Calculated properties

Q: What does ωB97M-V/SMD//B3LYP-D4 give for the aqueous cleavage of the Zn-O bond of Zn(OH)(H2O)2-OGa(OH)2(H2O) (a cluster model of an oxide of In, Ga, Zn or Sn, such as IGZO or ITO) by H2O2 (keeping its O-O bond) (3 further explicit waters, etchant at 1 mol/L, a path on which the metal first binds the new group) (remark: this method missed its lab check; includes the metal's uptake of water; the metal may hold too few waters; forms with a further bridge, which can be much lower, were left out)?
A: The free energy of the pre-reaction complex with respect to the isolated reactants at 25 °C is 0.3 kJ/mol, the first transition-state Gibbs energy referenced to infinitely separated reactants (zinc–oxygen bond formation and 2 hydrogen transfers, 25 °C) is 18.1 kJ/mol, the ΔG(INT) relative to isolated reactants (bond unbroken, new metal-bound group other than H₂O, T = 25 °C) is -3.3 kJ/mol, the G(TS2) − G(separated reactants) for the Zn–O bond-breaking step at 25 °C is 16.8 kJ/mol and the ΔG$_{PC}$ relative to isolated reactants (T = 25 °C) is 16.4 kJ/mol.

Task: estimate the DFT (r2SCAN) result for vacancy-assisted diffusion of substitutional F on O sites in cubic Y$_2$O$_3$ (path: the lowest for long-range travel, charge +1) (remark: a rival form or path lies close; not checked against measurements).
Answer: energy barrier to migration with the cell volume changed hydrostatically by -1.5% 2.063 eV, energy barrier to migration with the cell volume changed hydrostatically by +1.5% 2.073 eV, E$_m$ at -2% biaxial (001) in-plane strain, most favourable orientation 1.953 eV, lowest migration barrier over all orientations with uniaxial stress along [110] giving -1% strain 2.038 eV and lowest migration barrier over all orientations with uniaxial stress along [110] giving +1% strain 2.014 eV

Task: estimate the transition-state theory on r²SCAN+rVV10 result for SiH2I2 adsorbed on a full inhibitor layer of aniline (bound by aniline → C6H6N* + ½ H2; 4.5 per nm²) on pristine TiN(100) (1.78 nm² cell, gas at 10 Pa) (remark: not checked against measurements; with estimated vibrations).
Answer: log10 of the equilibrium site occupancy (fraction of sites) by the intact molecule at 400 °C, neglecting reactions -11.2

Task: estimate the HSE06 on r²SCAN geometries result for an O atom (bonded to 1 In and 3 Zn; 3.47 Å from the defect) at interstitial H (charge -1; as a hydroxyl; nearest metals In at 2.4 Å, Zn at 2.5 Å, Zn at 2.6 Å, Zn at 2.8 Å and Zn at 2.9 Å) in amorphous In-Zn oxide (In:Zn = 1:3) (remark: such values missed their lab check; a learned potential made the glass; it may ionize in a larger cell; metals trap two of the electrons, and in HSE06 such forms are almost never as stable as charge +1; includes a lasting rearrangement of the glass; the sign means little, as η is near 1).
Answer: C_Q (e²qQ/h) of ¹⁷O -3.45 MHz

Q: What does rev-vdW-DF2 give for COH surface species on a RuAl(100) slab with aluminum termination?
A: The minimum adsorbate–surface C–Al distance is 1.94 Å, the minimum adsorbate–surface C–Ru distance is 2.28 Å, the minimum adsorbate–surface O–Al distance is 1.98 Å, the C–O bond length in the adsorbate is 1.60 Å and the O–H bond length in the adsorbate is 0.98 Å.

Task: estimate the LAK on r²SCAN geometries result for an In atom (bonded to 5 O at 2.10 to 2.35 Å) in InGaZnO$_4$ quenched into the amorphous state at 3 K ps⁻¹ (defect-free, quenched sample 7) (remark: such values missed their lab check, which had only other elements; a learned potential made the glass; the sign means little, as η is near 1).
Answer: quadrupole coupling constant C_Q of ¹¹⁵In 155 MHz

Q: What does ωB97M-V without VV10//ωB97X-D3(BJ) give for gaseous CF2=CFCH=CH2 (name: 1,1,2-trifluoro-1,3-butadiene)?
A: The permanent dipole moment (PDM) is 1.51 D and the average static electronic dipole polarizability is 8.49 Å^3.

Q: What does r²SCAN-D4/SMD//B3LYP-D4 give for the conversion of SiH$_2$F$_2$ and H$_2$O$_2$ to H$_2$O and SiHF$_2$(OH) in an aqueous medium (undissociated molecules at 1 mol/L in pure water, no explicit solvent) (remark: checked against only a few measurements)?
A: The G(products) − G(reactants) at 25 °C is -452.2 kJ/mol.

Q: What does HSE06-D3(BJ) on r²SCAN+rVV10 geometries give for a parallel bilayer of SnS2 on HfS2 midway between AbC AbC and AbC BcA stacking (sites lettered from the bottom, anions in capitals, strained to a common lattice) (remark: not checked against measurements; sensitive to the layer spacing, which this method didn't relax)?
A: The ΔE relative to AbC AbC stacking is 29.82 meV per unit cell.

Task: estimate the ωB97M-V/SMD//B3LYP-D4 result for Si–O bond cleavage in Si(OH)$_3$-OSi(OH)F$_2$ (a cluster model of SiO$_2$) by OH⁻ in aqueous solution (3 further explicit waters, etchant at 1 mol/L, associative path) (remark: this method missed its lab check).
Answer: gas-phase electronic energy component of the Gibbs free energy of activation at 25 °C 58.8 kJ/mol, continuum solvation term of the activation Gibbs energy ΔG‡ at 25 °C 10.5 kJ/mol, zero-point energy contribution to the Gibbs free energy of activation at 25 °C -5.1 kJ/mol, thermal enthalpy component of the free energy barrier at 25 °C -4.7 kJ/mol and entropy term (-TΔS) of the free energy barrier at 25 °C 10.1 kJ/mol

Q: What does r²SCAN+rVV10 on rev-vdW-DF2 geometries give for an ordered monolayer of the phosphonic acid C18H39O3P (R-PO(OH)2 → RPO3* + H2, R = octadecyl) on clean Cu(100) (4.51 molecules per nm², 2 per cell) (remark: not checked against measurements)?
A: The reaction energy per molecule relative to the uncoated surface and gas-phase molecules (negative = favorable) is -2.85 eV and the work function of the surface without the monolayer is 4.65 eV.

Task: estimate the RPBE//rev-vdW-DF2 result for CHCHCC on Mo(111) (remark: the same calculation in rev-vdW-DF2 missed its lab check).
Answer: ΔE$_{form}$ (ref. CH$_4$(g) and H$_2$(g)) 4.61 eV

Task: estimate the a collision-limit estimate on ωB97M(2)//PBE0-D3(BJ) result for the gas-phase reaction Zn(hmds)2 → Zn(hmds) + hmds (hmds: bis(trimethylsilyl)amido) (remark: not checked against measurements).
Answer: upper limit of log10 k∞ (k∞ in s⁻¹) at 200 °C -24.1, upper limit of log10 k∞ (k∞ in s⁻¹) at 300 °C -16.1 and upper limit of log10 k∞ (k∞ in s⁻¹) at 400 °C -10.6

Task: estimate the r²SCAN-D4//ωB97X-D3(BJ) result for e + CrS$_2$ → S + CrS+ + 2e (dissociative ionization, gas phase) (remark: not checked against measurements).
Answer: thermochemical threshold E$_{th}$(0 K) 11.49 eV

Task: estimate the ωB97M-V//r²SCAN+rVV10 with a CCSD(T) cluster correction result for the etch step (*Si)2SiF2 + HCl(g) → (*Si)SiClF2 + *SiH (HCl breaking the Si-Si back bond; once the site has reacted with 1 HF) on (111) surface of silicon with one H atop every top-layer Si atom (1.15 nm² cell) (remark: r2SCAN+rVV10 missed its lab check on barriers).
Answer: activation barrier relative to the adsorbed state 1.80 eV, relative energy of the transition state, with the separated reactants as zero 1.61 eV and reverse activation barrier, E$_a$,rev 2.33 eV

Task: estimate the PBEsol on r²SCAN geometries result for an interstitial Cu atom ($\mathrm{Cu_{i}}$) in Zr (No. 194) (remark: not checked against measurements).
Answer: Cu defect formation energy (reference: elemental bulk Cu) 1.54 eV

Q: What does HSE06 on r²SCAN geometries give for an O atom (bonded to 3 In; 3.24 Å from the defect) at interstitial H (charge -1; as H on metal; nearest metals Zn at 1.8 Å, In at 2.0 Å, In at 2.1 Å, Zn at 3.2 Å and In at 3.3 Å) in amorphous In-Ga-Zn oxide (In:Ga:Zn = 10:1:1) (remark: such values missed their lab check; a learned potential made the glass; usually not the lowest form at this charge)?
A: The C_Q (e²qQ/h) of ¹⁷O is 6.03 MHz.

Q: What does r²SCAN ΔSCF on r²SCAN+rVV10 geometries give for a Hf atom (in HfI3; bonded to 3 I, and to 3 O of the surface) of reacted HfI4 (split into HfI3 (on Hf and O) and I (on Hf)) on hydroxylated monoclinic HfO$_2$(-111) surface (2.3 terminal OH/nm², 2.3 bridging OH/nm²) (coverage 0.76 per nm²) (remark: not checked against measurements; other products may be lower; less sure for a transition metal in a compound)?
A: The Hf 4f7/2 binding energy shift relative to Hf bonded to 4 I in gas-phase HfI$_4$ is -1.42 eV, the initial-state contribution to the Hf 4f7/2 core-level shift relative to Hf bonded to 4 I in gas-phase HfI$_4$ is -0.70 eV and the electronic relaxation part of the hafnium 4f7/2 XPS shift, referenced to Hf attached to 4 I in HfI$_4$ vapour is -0.72 eV.

Q: What does rev-vdW-DF2 give for SiFCH$_3$ surface species on a TaSi$_2$(10-12) slab with silicon termination (remark: this method missed its lab check)?
A: The E$_f$ (vs. CH$_4$(g), SiH$_4$(g), HF(g), H$_2$(g)) is -1.44 eV.

Q: What does DFT (r2SCAN) give for a freestanding 1.07-nm-thick (111)-oriented thin film of NiAl (No. 221) (13 atomic layers, both faces Al-terminated, with 7.1 N atoms/nm² adsorbed in an ordered layer on the top face, 300 K, current along [10-1], by projection on atomic spheres)?
A: The G$_{ads}$/G$_{total}$ (ballistic, adsorbed N) is 4.7 %, the relative contribution of atomic layer 1 from the top (aluminum) to the ballistic conductance is 2.0 %, the relative contribution of atomic layer 2 from the top (nickel) to the ballistic conductance is 15.2 %, the relative contribution of atomic layer 3 from the top (aluminum) to the ballistic conductance is 1.1 %, the relative contribution of atomic layer 4 from the top (nickel) to the ballistic conductance is 12.5 % and the relative contribution of atomic layer 5 from the top (aluminum) to the ballistic conductance is 1.5 %.

Task: estimate the scalar-relativistic MP2 result for a pair of neutral K and Ni atoms in vacuum (lowest electronic state found, head-on collision, by centre-of-mass energy) (remark: not checked against measurements; far from CCSD(T), as second order isn't enough).
Answer: distance of closest approach r$_0$ at E = 10 eV 1.334 Å

Q: What does hybrid DFT (HSE06) give for a Si₂Ge-back-bonded Ge dangling bond near the interface of SiO$_2$ with strain-free Si$_{0.5}$Ge$_{0.5}$(001) (0.5 Å into the Si0.5Ge0.5 from interface 2, total charge 0, reaction: Ge• + H2 → Ge-H + H) (remark: one path at one site in one model; the released atom ends up bonded, not free; this method missed its lab check)?
A: The reverse energy barrier is 1.02 eV.

Q: What does PBEsol ΔSCF on r²SCAN+rVV10 geometries give for a surface Ir atom (bonded to 9 Ir, and to C of the adsorbate; 0.1 Å above the adsorbate-free surface's top heavy atom; one of 2 alike) beside intact adsorbed CF2 on clean Ir(111) (coverage 0.98 per nm²) (remark: its lab check passed, but had no case like this)?
A: The Fermi-referenced Ir 4f7/2 XPS binding energy calibrated to a single measured peak is 60.50 eV and the iridium 4f7/2 core-electron binding energy shift (ΔCEBE) from the same level in the substrate is -0.30 eV.

Q: What does rev-vdW-DF2//r²SCAN+rVV10 give for trimethylgallium adsorbed on a full inhibitor layer of (dimethylamino)trimethylsilane (bound by SiMe3(NMe2) + H* → SiC3H9* + C2H7N; 2.7 per nm²), less one molecule per cell, on amorphous Al2O3 with 7.2 OH per nm² (1.11 nm² cell) (remark: not checked against measurements; one patch of a glass that a learned potential made; the slab has a lower form)?
A: The adsorption energy for molecular (undissociated) adsorption, negative if favorable is -1.06 eV.